| Crystal | Symmetry | System | Theory | Remark | Magnetic moment [Bohr magnetons per atom] |
|---|---|---|---|---|---|
| CaFeO2Cl | C2/m, No. 12 | - | HSE06 hybrid DFT | not the ground state | 1.00 |
| Ti3Au5 | P4/mmm, No. 123 | (110) face, d_slab = 9.6 Å | DFT (PBEsol) | - | 0.18 |
| Co4Pt4Ni | I4/mmm, No. 139 | (110) face, d_slab = 11.2 Å | DFT (PBEsol) | - | 1.09 |
| MnVSn2Se8 | P-1 | - | rev-vdW-DF2 | not the ground state | 0.31 |
| TaCo4Ga3 | I4/mmm, No. 139 | - | r2SCAN+rVV10 | - | 0.33 |
| NiCu3 | P4/mmm, No. 123 | (110) face, d_slab = 3.5 Å | DFT (PBEsol) | - | 0.10 |
| Ru4FeGa5 | P4/mmm | - | r2SCAN meta-GGA | - | 0.23 |
| Co2NiCu | P3m1, No. 156 | (11-20) face, d_slab = 7.4 Å | vdW-DF-C09 | - | 0.97 |
| Rb2CoO3 | Cmce | (001) surface, 13.0 Å film | r2SCAN meta-GGA | not the ground state | 0.67 |
| V4SbSe8 | F-43m | - | r2SCAN meta-GGA | - | 0.59 |
| Fe4Pt3Ni | P4/mmm, No. 123 | (110) face, d_slab = 9.4 Å | DFT (PBEsol) | - | 1.68 |
| Sc2FeC2 | C2/m, No. 12 | - | r2SCAN+rVV10 | - | 0.32 |
| CuZn2P2O8 | P-1, No. 2 | (001) face, d_slab = 6.1 Å | r2SCAN meta-GGA | - | 0.08 |
| CaCoPdGe2 | I-4m2 | (100) surface, 6.1 Å film | TASK | doubtful | 0.23 |
| Sr2CuOsO6 | I4/m, No. 87 | (100) face, d_slab = 5.3 Å | HSE06 hybrid DFT | - | 0.10 |
| MnPdNiGa | I-4m2, No. 119 | (100) face, d_slab = 5.7 Å | HISS | - | 1.22 |
| CmPd3 | Pm-3m, No. 221 | - | r2SCAN meta-GGA | not the ground state | 1.78 |
| hcp Co | P63/mmc | (0001) surface, 6.0 Å film | DFT (PBEsol) | - | 1.62 |
| Pt | - | film with its surfaces parallel to the (111) planes, thickness of about 9 Å, with substitution of the outermost Pt by Ni | r2SCAN meta-GGA | - | 0.58 |
| NpSb | Fm-3m | (001) surface, 12.2 Å film | r2SCAN meta-GGA | - | 2.00 |
| CeNiBi | F-43m | - | HSE06 hybrid DFT | - | 0.33 |
| MnPtF6 | R-3 | (10-10) surface, 6.0 Å film | DFT (PBEsol) | not the ground state | 0.50 |
| LaFeIrSi2 | I-4m2 | (100) surface, 10.2 Å film | r2SCAN meta-GGA | doubtful | 0.30 |
| MoIr2Co | I4/mmm, No. 139 | (100) face, d_slab = 7.6 Å | vdW-DF-cx | - | 0.28 |